{"formula": "Mg4Pd3In", "sg": "P4/mmm", "xc": "HSE06", "lowest optical phonon at the zone centre (negative if imaginary) [cm⁻¹]": 63.32}
{"formula": "tetragonal MnPb₂", "sg": "I4/mcm", "case": "at the lattice parameters of MnSn₂", "xc": "PBEsol+DMFT", "calculated band gap [eV]": 0.00}
{"formula": "Sr2Cd2SiGe", "sg": "P4mm", "xc": "PBEsol", "remark": "doubtful", "Drude plasma energy (mean over directions) [eV]": 2.120, "Drude plasma energy (in the basal plane) [eV]": 2.507, "resistivity times mean free path, ρλ (mean over directions) [10⁻¹⁶ Ω m²]": 55.53, "resistivity times mean free path, ρλ (in the basal plane) [10⁻¹⁶ Ω m²]": 42.56, "resistivity times mean free path, ρλ (along c) [10⁻¹⁶ Ω m²]": 142.3}
{"formula": "orthorhombic RuRh₂", "sg": "Immm", "xc": "MS2", "remark": "doubtful: it includes the strain energy of another functional's geometry", "energy of formation [eV/atom]": 0.02}